Within r2SCAN+rVV10, P42/nmc-phase ZrO2 whose cation sites are 6.25% Eu and whose O sites are 1.56% vacant, the vacancies compensating the dopant (stress-free, Zr30Eu2O63 SQS supercell, one configuration) is found to have a mean Bader charge of Eu of 2.23 e, a mean Bader charge of Zr of 2.69 e and a mean Bader charge of O of -1.35 e.